DFT results

α-AlF3(01-12) at its fivefold site, ligand transfer F* + SiCl4 → Cl* + SiFCl3, which hands Cl to a top Al atom (originally bonded to 5 F; already with 1 Cl in place of as many F), 1.92 nm² cell by HSE06-D3(BJ)//r2SCAN+rVV10 (remark: not checked against measurements) → E<sub>ads</sub> before reaction (negative = bound) -0.65 eV
reaction Ru(chd)(CO)2* → Ru(chd)(CO)* + CO* on Al/Ru-terminated RuAl(110), chd: 1,3-cyclohexadiene by harmonic transition-state theory on r2SCAN+rVV10//rev-vdW-DF2 (remark: the same calculation in rev-vdW-DF2 missed its lab check on barriers; no saddle was found on the path; the slab's lower magnetic state isn't used) → log10 of the forward rate constant in s⁻¹ at 200 °C 12.3, log10 of the forward rate constant in s⁻¹ at 300 °C 12.5, log10 of the forward rate constant in s⁻¹ at 400 °C 12.8, log10 of the reverse rate constant in s⁻¹ at 300 °C, per site at unit coverages 8.6
amorphous InGaO_x (In/Ga = 1/5), O atom (bonded to 3 Ga; 3.69 Å from the defect) at an O vacancy holding one H (charge +1; as H on metal; the missing O was bonded to 4 Ga; nearest metals Ga at 1.9 Å, Ga at 2.1 Å, Ga at 2.5 Å, Ga at 2.7 Å and Ga at 3.0 Å) by LAK on r2SCAN geometries (remark: such values missed their lab check; a learned potential made the glass; the structure isn't a minimum in HSE06; includes a lasting rearrangement of the glass) → ¹⁷O QCC (C_Q) 4.04 MHz
amorphous InZnO_x (In/Zn = 1/5), O atom (of a hydroxyl; neighbours Zn at 2.01 Å (which has 4 O), Zn at 2.09 Å (4 O), In at 2.24 Å (5 O); H at 0.988 Å; 0.99 Å from the defect) at two interstitial H from a split H2 (charge 0; as one H on metal and a hydroxyl; the metals nearest to either H are Zn at 1.6 Å, Zn at 2.4 Å, Zn at 2.5 Å, In at 2.6 Å and In at 2.7 Å) by HSE06 ΔSCF on r2SCAN geometries (remark: a learned potential made the glass; includes a lasting rearrangement of the glass) → core-electron binding energy shift ΔCEBE of O 1s from the O mean in the defect-free film 1.49 eV
alpha-Al2O3 (R-3c), C on O's site next to Si on Al's site, charge +1, spin 1, about C1 symmetry by hybrid DFT (HSE06) (remark: such values missed their lab check; not corrected for spin contamination) → D<sub>SS</sub> 21472 MHz, spin-spin ZFS parameter abs(E<sub>SS</sub>) 170 MHz
aqueous conversion of [PbBr(H2O)4]⁺ (roughly square pyramidal, singlet) to [PbBr(H2O)2]⁺ (trigonal pyramidal, singlet), balanced by liquid water by r2SCAN-D4/SMD//B3LYP-D4 with no outer waters (remark: not checked against measurements) → ΔG° at 25 °C -1.9 kJ mol⁻¹
hydroxylated monoclinic HfO<sub>2</sub>(-111) with 2.3 singly coordinated and 2.3 bridging OH per nm², after OH-for-Cl exchange at 4.6 per nm², one impact of a neutral 25 eV Ar atom, incident along the normal, aimed at a point 0.1 Å from the highest Hf atom, on a line that passes 1.97 Å from Cl 1.2 Å above the top and 0.10 Å from Hf 0.3 Å below the top, slab at 0 K, depths below the host's highest atom, negative above it by r2SCAN molecular dynamics (remark: the total energy wasn't well conserved; one trajectory, not a mean) → increase in potential energy at t = 36.3 fs 14.47 eV, increase in potential energy at t = 47.8 fs 3.75 eV, increase in potential energy at t = 57 fs 4.55 eV, increase in potential energy at t = 66 fs 5.07 eV, increase in potential energy at t = 75.1 fs 5.84 eV, increase in potential energy at t = 117.7 fs 9.64 eV
amorphous oxide with a metal composition of In:Ga:Zn = 2:1:3, Zn atom (bonded to 4 O; 3.98 Å from the defect) (the lower in coupling of 2 such) at an O vacancy (charge +2; the missing O was bonded to 3 In and 1 Zn; nearest metals In at 2.2 Å, Zn at 2.4 Å, In at 2.4 Å, In at 2.5 Å and Zn at 2.8 Å) by LAK on r2SCAN geometries (remark: such values missed their lab check; a learned potential made the glass) → ⁶⁷Zn NQCC (C_Q) 22.0 MHz